Calculated properties

Crystal & Space group & System & Theory & Remark & Result & lab value \\
\hline
PdNiSi2 & Pmn21 & (010) surface, 10.7 Å film & PET-OMAD-S (machine-learned potential) & - & surface energy 1.8 J/m2 & - \\
ordered W0.5Mo0.5Te2 & - & two-dimensional (2D) nanosheet & PBE & - & EA 3.6 eV & - \\
Ga2AlSb3 & P3m1 & neutral Al on the Sb site (next to 3 Al and 1 Ga), relative to the pure elements, supercell of 24 atoms & revPBE & doubtful: it includes the strain energy of another functional's geometry & energy of formation 1.9 eV & - \\
rhombohedral BaTiO3 & - & Ti-site Fe, (0001)-oriented, in-plane biaxial strain of -3%, 1 of 7 sites doped & PBEsol & - & total spin moment m_s of the cell 2 μ_B; max. atomic spin moment m_s 1.609 μ_B & - \\
MnCo (11-20) surface & P-6m2 & 8.5-Å-thick slab & r2SCAN & doubtful & density of electronic states g(E) within roughly 0.2 eV on either side of the Fermi level 1.788 states/eV per atom & - \\
L12 FeNi3 (111) surface & Pm-3m & 4.0-Å-thick slab & EAM (force field) & - & surface energy 1.7 J/m2 & - \\
rocksalt YN & - & - & r2SCAN & - & cell parameter a 4.896 Å; density 5.823 g/cm³; ⟨d_NN⟩ 2.448 Å; average distance d_avg from Y to the 6 nearest atoms 2.448 Å & a = 4.877 Å (NaCl type, 296 K), density 5.9 g/cm³ (cubic, theoretical (fully dense) density) \\
LuNbO4 & P21 & - & PBE & - & softest optical mode frequency at q = 0 (negative if unstable) 105.4 cm^-1; average high-frequency dielectric constant 5.562; isotropically averaged refractive index n(λ → ∞) 2.358 & - \\
TaMoS2Se2 & P3m1 & As substituting for S (next to 3 Ta), 1 in 8 & PBE+D3(BJ) & - & substitution energy 2.3 eV & - \\
ferroelectric LiTaO3 & - & Ta-site Ti, 1 in every 8 substituted & r2SCAN & doubtful: it includes the strain energy of another functional's geometry & substitution energy 2.7 eV & - \\
Ga2Al2As3Sb & Pmm2 & - & PBEsol & - & computed bandgap energy 0.4 eV & - \\
Al3GaTeSeS2 & - & sheet & MACE-MPA-0 (machine-learned potential) & - & in-plane ⟨Y_2D⟩ 50.49 N/m; E_mix (reference: Ga4TeSeS2 and Al4TeSeS2 sheets of the same type) -35.55 meV per atom & - \\
RhAl2 & P4/mmm & neutral N in an interstitial position, 24-atom supercell & r2SCAN+rVV10 & - & density of electronic states g(E) within roughly 0.4 eV on either side of the Fermi level 0.273 states/eV per atom & - \\
φ-AgIn2 & I4/mcm & (101) surface, 4.4 Å film & PET-MAD-S 1.6 (machine-learned potential) & - & surface energy 0.6 J/m2 & - \\
TiVO4 & I-4m2 & - & TPSS & - & density of electronic states g(E) within roughly 0.4 eV on either side of the Fermi level 0.428 states/eV per atom; spin polarization P close to the Fermi level 93.08 %; max. atomic spin moment m_s 0.968 μ_B & - \\
ordered Ga0.25Al0.75N & Pm & Al-site Zn (site 3 of 3), 1 in every 12 substituted & PBEsol & - & substitution energy 4.6 eV & - \\